Computed values

monoclinic AgMgP2O7 (#5) was studied in r2SCAN meta-GGA, where its gap slope with pressure equals 7.4 meV/GPa, its calculated gap slope with log volume equals -0.81 eV, its calculated least direct gap slope with log volume equals -1.19 eV, its log moment slope with log volume equals -0.10 and its hydrostatic bulk modulus equals 108 GPa.
W3NiIr4 (I4/mmm) was studied in r2SCAN meta-GGA, where its resistivity times mean free path along worst axis equals 25.7 ×10⁻¹⁶ Ω m².